| formula | symmetry | system | functional | number of extra broken bonds per step period relative to the terraces (2.53 Å cutoff) | step-edge repeat length [angstrom] | step height h [angstrom] |
|---|---|---|---|---|---|---|
| TiN (titanium mononitride) | #225 | [11-2]-oriented open step on the nitrogen-terminated (111) face, unreconstructed, one layer high, from the vicinal (153) surface with terraces 4.5 Å wide, second lowest-energy edge termination in PBEsol at midway chemical potentials, whose least coordinated atom is N with 2 neighbours, stoichiometric | PBEsol | 2 | 5.16 | 2.43 |